DFT results

| Formula | Symmetry | Functional | Remark | Density of states within about 0.4 eV of the Fermi level [states/eV per atom] | Spin polarisation near the Fermi level [%] | Largest spin moment on one atom [μB] |
|---|---|---|---|---|---|---|
| PuCoAl | P-62m | PBEsol | doubtful | 2.123 | 66.43 | 4.479 |